Computed values

MgCd2Y3PtCu2 in Amm2 by DFT-LDA (remark: doubtful: it includes the strain energy of another functional's geometry) → energy relative to the composition-weighted average of Mg3Y3PtCu2 and Cd3Y3PtCu2 in their P-62m forms -8.049 meV atom⁻¹